Calculated properties

We ran DFT (r2SCAN) on an O atom (bonded to 1 In and 3 Zn; 3.16 Å from the defect) at an O vacancy holding two H (charge +2; as one H on metal and a hydroxyl; the missing O was bonded to 1 Ga and 2 Zn; nearest metals Ga at 1.8 Å, Zn at 1.9 Å, Zn at 2.9 Å, Ga at 3.3 Å and Zn at 3.4 Å) in amorphous InGaZnO_x (In/Ga/Zn molar ratio 1/1/4) (remark: not checked against measurements; a learned potential made the glass; without the cell's charged background, about 0.2 eV higher per unit of positive charge; with the core hole its sign may differ) and found that its O 1s binding energy shift in the initial-state approximation, relative to the O mean in the pristine film is 0.13 eV and its O 1s binding energy shift without final-state effects, relative to the same atom in the absence of the defect is 0.36 eV.